[r2SCAN] am-InGaZnO₄, O atom (bonded to 2 Ga and 2 Zn; to 1 In, 1 Ga and 1 Zn without the defect; 3.38 Å from the defect) at interstitial H (charge -1; as a hydroxyl; nearest metals Zn at 2.4 Å, Zn at 2.4 Å, Zn at 2.5 Å, In at 2.7 Å and Ga at 2.8 Å) (remark: such values missed their lab check; a learned potential made the glass; metals trap two of the electrons, and in HSE06 such forms are almost never as stable as charge +1; includes a lasting rearrangement of the glass): NQCC C_Q for ¹⁷O = -4.28 MHz, η (EFG) = 0.43
[LAK on r2SCAN geometries] amorphous 2:1:1 indium-gallium-zinc oxide, O atom (bonded to 3 In; 2.95 Å from the defect) at an O vacancy (charge +2; the missing O was bonded to 1 In, 1 Ga and 1 Zn; nearest metals Ga at 2.1 Å, Zn at 2.1 Å, In at 2.3 Å, In at 3.7 Å and In at 3.8 Å) (remark: such values missed their lab check; a learned potential made the glass): NQCC C_Q for ¹⁷O = 4.87 MHz
[r2SCAN] amorphous GaZnO_x (Ga/Zn = 1/1), O atom (bonded to 2 Ga and 1 Zn; 3.69 Å from the defect) at an O vacancy holding two H (charge +2; as one H on metal and a hydroxyl; the missing O was bonded to 2 Ga and 2 Zn; nearest metals Ga at 1.8 Å, Zn at 2.6 Å, Zn at 2.9 Å, Ga at 3.0 Å and Zn at 3.1 Å) (remark: such values missed their lab check; a learned potential made the glass): NQCC C_Q for ¹⁷O = 6.61 MHz, η (EFG) = 0.36
[LAK on r2SCAN geometries] amorphous 2:2:1 indium-gallium-zinc oxide, O atom (bonded to 1 In, 1 Ga and 1 Zn; 3.42 Å from the defect) at interstitial H (charge +1; as a hydroxyl; nearest metals Zn at 2.5 Å, Zn at 2.7 Å, Ga at 2.8 Å, In at 2.8 Å and In at 2.9 Å) (remark: such values missed their lab check; a learned potential made the glass): NQCC C_Q for ¹⁷O = 4.16 MHz
[LAK on r2SCAN geometries] amorphous InGaO_x (In/Ga = 1/1), O atom (bonded to 2 In and 1 Ga; 2.83 Å from the defect) at an O vacancy (charge 0; the missing O was bonded to 1 In and 2 Ga; nearest metals Ga at 1.5 Å, Ga at 1.6 Å, In at 2.3 Å, In at 3.5 Å and Ga at 3.6 Å) (remark: such values missed their lab check; a learned potential made the glass; includes a lasting rearrangement of the glass): NQCC C_Q for ¹⁷O = 5.49 MHz
[r2SCAN] amorphous 3:1:2 indium-gallium-zinc oxide, O atom (bonded to 2 In and 1 Ga; 2.95 Å from the defect) at an O vacancy holding one H (charge -1; as H on metal; the missing O was bonded to 4 In; nearest metals In at 1.9 Å, In at 2.0 Å, In at 2.3 Å, In at 2.3 Å and Ga at 3.5 Å) (remark: such values missed their lab check; a learned potential made the glass; metals trap two of the electrons, and in HSE06 such forms are almost never as stable as charge +1): NQCC C_Q for ¹⁷O = 4.86 MHz, η (EFG) = 0.48
[LAK on r2SCAN geometries] amorphous 5:1:3 indium-gallium-zinc oxide, O atom (bonded to 3 In and 1 Zn at 2.07 to 2.18 Å), undefected host, quenched structure no. 4 (remark: such values missed their lab check; a learned potential made the glass; the sign means little, as η is near 1): NQCC C_Q for ¹⁷O = -2.03 MHz
[r2SCAN] amorphous 1:2:1 indium-gallium-zinc oxide, O atom (bonded to 2 In, 1 Ga and 1 Zn; to 1 In, 1 Ga and 1 Zn without the defect; 2.32 Å from the defect) at an O vacancy holding two H (charge 0; as two H on metals; the missing O was bonded to 1 In, 2 Ga and 1 Zn; nearest metals Zn at 1.9 Å, Ga at 2.0 Å, In at 2.2 Å, Ga at 3.0 Å and Ga at 3.2 Å) (remark: such values missed their lab check; a learned potential made the glass; includes a lasting rearrangement of the glass): NQCC C_Q for ¹⁷O = -2.41 MHz, η (EFG) = 0.17
[LAK on r2SCAN geometries] amorphous 1:1:2 indium-gallium-zinc oxide, O atom (bonded to 1 In and 3 Zn; 3.85 Å from the defect) at an O vacancy holding one H (charge -1; as H on metal; the missing O was bonded to 1 In and 2 Zn; nearest metals Zn at 1.9 Å, Zn at 2.3 Å, Zn at 2.9 Å, In at 2.9 Å and Zn at 3.3 Å) (remark: such values missed their lab check; a learned potential made the glass; it may ionize in a larger cell; metals trap two of the electrons, and in HSE06 such forms are almost never as stable as charge +1; includes a lasting rearrangement of the glass): NQCC C_Q for ¹⁷O = -2.87 MHz
[LAK on r2SCAN geometries] amorphous In-Ga-Zn oxide (In:Ga:Zn = 3:1:1), O atom (bonded to 4 In; 3.82 Å from the defect) at interstitial H (charge +1; as a hydroxyl; nearest metals In at 2.4 Å, In at 2.5 Å, In at 2.6 Å, Ga at 3.1 Å and In at 3.1 Å) (remark: such values missed their lab check; a learned potential made the glass): NQCC C_Q for ¹⁷O = 2.42 MHz
[LAK on r2SCAN geometries] am-Ga₂O₃, O atom (bonded to 3 Ga; to 4 Ga without the defect; 1.96 Å from the defect) at an O vacancy (charge +2; the missing O was bonded to 3 Ga; nearest metals Ga at 1.9 Å, Ga at 2.1 Å, Ga at 2.3 Å, Ga at 3.0 Å and Ga at 3.1 Å) (remark: such values missed their lab check; a learned potential made the glass; includes a lasting rearrangement of the glass): NQCC C_Q for ¹⁷O = 5.17 MHz
[LAK on r2SCAN geometries] amorphous In-Ga-Zn oxide (In:Ga:Zn = 4:1:1), O atom (bonded to 2 In and 2 Ga; 3.63 Å from the defect) at interstitial H (charge +1; as a hydroxyl; nearest metals Zn at 2.2 Å, Zn at 2.3 Å, In at 2.7 Å, In at 2.7 Å and In at 2.8 Å) (remark: such values missed their lab check; a learned potential made the glass; includes a lasting rearrangement of the glass): NQCC C_Q for ¹⁷O = 3.59 MHz
[r2SCAN] amorphous 1:3:6 indium-gallium-zinc oxide, O atom (neighbours Zn at 1.86 Å (which has 3 O), Zn at 1.90 Å (4 O), Zn at 1.94 Å (4 O); 2.72 Å from the defect) at an O vacancy holding one H (charge -1; as H on metal; the missing O was bonded to 1 In, 1 Ga and 1 Zn; nearest metals Ga at 2.1 Å, Zn at 2.3 Å, Zn at 3.1 Å, In at 3.4 Å and Zn at 3.5 Å) (remark: such values missed their lab check; a learned potential made the glass; it may ionize in a larger cell; metals trap two of the electrons, and in HSE06 such forms are almost never as stable as charge +1): NQCC C_Q for ¹⁷O = 4.39 MHz, η (EFG) = 0.24
[r2SCAN] amorphous InGaO_x (In/Ga = 2/1), O atom (bonded to 3 In; to 3 In and 1 Ga without the defect; 2.51 Å from the defect) at an O vacancy holding two H (charge 0; as two H on metals; the missing O was bonded to 4 In; nearest metals In at 2.1 Å, In at 2.2 Å, In at 2.6 Å, In at 2.6 Å and In at 3.5 Å) (remark: such values missed their lab check; a learned potential made the glass): NQCC C_Q for ¹⁷O = 3.83 MHz, η (EFG) = 0.68
[r2SCAN] amorphous 4:2:3 indium-gallium-zinc oxide, O atom (bonded to 2 In and 2 Zn at 1.99 to 2.30 Å), undefected host, quenched structure no. 4 (remark: such values missed their lab check; a learned potential made the glass): NQCC C_Q for ¹⁷O = 3.12 MHz, η (EFG) = 0.28
[r2SCAN with semicore states] amorphous In-Ga oxide (In:Ga = 3:1), O atom (bonded to 4 In at 2.12 to 2.31 Å), defect-free, quenched sample 4 (remark: such values missed their lab check; a learned potential made the glass): NQCC C_Q for ¹⁷O = 2.31 MHz
[LAK on r2SCAN geometries] amorphous 10:1:1 indium-gallium-zinc oxide, O atom (bonded to 2 In and 1 Ga; 2.94 Å from the defect) at an O vacancy (charge 0; the missing O was bonded to 3 In; nearest metals In at 1.4 Å, In at 2.1 Å, In at 2.2 Å, In at 3.2 Å and In at 3.6 Å) (remark: such values missed their lab check; a learned potential made the glass): NQCC C_Q for ¹⁷O = 5.18 MHz
[HSE06 on r2SCAN geometries] amorphous 2:3:1 indium-gallium-zinc oxide, O atom (bonded to 1 In and 2 Ga; 2.98 Å from the defect) at an O vacancy holding one H (charge -1; as H on metal; the missing O was bonded to 1 In and 2 Ga; nearest metals Ga at 1.6 Å, Ga at 2.2 Å, In at 2.5 Å, Ga at 2.7 Å and Ga at 3.5 Å) (remark: such values missed their lab check; a learned potential made the glass; it may ionize in a larger cell; metals trap two of the electrons, and in HSE06 such forms are almost never as stable as charge +1): NQCC C_Q for ¹⁷O = 5.12 MHz
[r2SCAN] amorphous InZnO_x (In/Zn = 1/2), O atom (bonded to 4 Zn at 1.88 to 2.28 Å), undefected host, quenched structure no. 1 (remark: such values missed their lab check; a learned potential made the glass): NQCC C_Q for ¹⁷O = 2.58 MHz, η (EFG) = 0.66
[r2SCAN] amorphous InZnO_x (In/Zn = 1/5), O atom (bonded to 1 In and 3 Zn; 3.25 Å from the defect) at an O vacancy (charge +2; the missing O was bonded to 3 In and 2 Zn; nearest metals In at 2.5 Å, In at 2.5 Å, Zn at 2.5 Å, In at 2.6 Å and Zn at 2.7 Å) (remark: such values missed their lab check; a learned potential made the glass; the sign means little, as η is near 1): NQCC C_Q for ¹⁷O = 2.41 MHz, η (EFG) = 0.94
[r2SCAN] amorphous In-Ga-Zn oxide (In:Ga:Zn = 2:1:3), O atom (neighbours Zn at 1.94 Å (which has 4 O), In at 2.15 Å (5 O), Zn at 2.16 Å (5 O), In at 2.24 Å (5 O); 3.34 Å from the defect) at an O vacancy holding one H (charge +1; as H on metal; the missing O was bonded to 1 In and 2 Zn; nearest metals Zn at 2.0 Å, Zn at 2.2 Å, In at 2.5 Å, Zn at 3.0 Å and In at 3.1 Å) (remark: such values missed their lab check; a learned potential made the glass): NQCC C_Q for ¹⁷O = -3.84 MHz, η (EFG) = 0.84
[r2SCAN with semicore states] amorphous InZnO_x (In/Zn = 1/3), O atom (bonded to 1 In and 3 Zn at 1.89 to 2.21 Å), undefected host, quenched structure no. 2 (remark: such values missed their lab check; a learned potential made the glass): NQCC C_Q for ¹⁷O = 3.38 MHz
[HSE06 on r2SCAN geometries] amorphous In-Zn oxide (In:Zn = 1:1), O atom (bonded to 2 In and 2 Zn; 2.73 Å from the defect) at interstitial H (charge -1; as H on metal; nearest metals Zn at 1.7 Å, In at 1.8 Å, Zn at 2.7 Å, Zn at 2.8 Å and Zn at 2.8 Å) (remark: such values missed their lab check; a learned potential made the glass; usually not the lowest form at this charge): NQCC C_Q for ¹⁷O = 2.89 MHz